Al in Fm3̄m, No. 225, P_Al defect by GGA-PBEsol (remark: this method missed its lab check) -> defect relaxation volume -2.6 Å^3, formation energy sensitivity to equibiaxial tensile strain in the (111) plane, ∂E_form/∂ε 15 meV/%, strain derivative of the defect formation energy under uniaxial tension along [100] 4 meV/%
formation of the I⁺ fragment ion from gaseous MnI(CO)₂⁺ by neutral loss of Mn(CO)₂ by ωB97M-V//ωB97X-D3(BJ) (remark: not checked against measurements; includes a large, rough spin-orbit shift) -> E_diss at 0 K 6.64 eV
ligand exchange between [Sn(OH)₆]²⁻ and HF in water (yielding [SnF(OH)₅]²⁻ + H₂O) by PBE0-D3(BJ)/SMD//B3LYP-D4 with no outer waters (remark: not checked against measurements, and ωB97M-V/SMD's mean absolute error on binding constants is 8.1 log units) -> base-10 logarithm of the equilibrium constant at 25 °C 11.1
a-InGaZnO₄ (low density, 4.75 g/cc), Ga atom (bonded to 4 O at 1.80 to 1.94 Å), pristine structure from quench run 2 by HSE06 on r²SCAN geometries (remark: such values missed their lab check; a learned potential made the glass) -> ⁷¹Ga quadrupole coupling C_Q (eQV_zz/h) -20.0 MHz
La,Si-codoped m-ZrO₂ (P21/c), 12.5% La and 6.25% Si per cation site, compensating V_O on 3.12% of O sites, 0 GPa, Zr₂₆La₄Si₂O₆₂ quasirandom supercell, single configuration by r²SCAN+rVV10 -> density (ρ) 5.683 g cm⁻³, effective infrared-active mode frequency 320 1/cm
a-SiO₂ slab with 4.1 surface OH per nm², reaction [C11H19O2]* + Mo(CO)6 → [C11H19O2]Mo(CO)5* + CO at a full inhibitor layer of 2,2,6,6-tetramethyl-3,5-heptanedione (enol) (bound by Hthd + OH* → C11H19O2* + H2O; 1.4 per nm²), less one molecule per cell,, 1.45 nm² of surface per supercell by rev-vdW-DF2//r²SCAN+rVV10 (remark: not checked against measurements; from a constrained structure, not a true saddle; one patch of a glass that a learned potential made; the slab has a lower form) -> transition-state energy relative to the separated reactants 2.06 eV, barrier height measured from the adsorbed state 2.76 eV
amorphous indium gallium oxide with an atomic In:Ga ratio of 1:2, Ga atom (bonded to 4 O at 1.81 to 1.86 Å), pristine structure from quench run 1 by r²SCAN (remark: such values missed their lab check; a learned potential made the glass) -> ⁷¹Ga quadrupole coupling C_Q (eQV_zz/h) 11.4 MHz, asymmetry parameter of the nuclear quadrupole interaction 0.29
bare Ru(0001), F atom (in F4W; bonded to W; one of 2 alike) of the adsorbed product of the step WF5* → WF4* + F* (earlier: WF6 dissociates at its bond to F), coverage 0.99 per nm² by r²SCAN+rVV10 (remark: the product may have lower forms) -> bond length d(F-W) 1.85 angstrom, height above the topmost non-hydrogen atom of the adsorbate-free surface 3.2 angstrom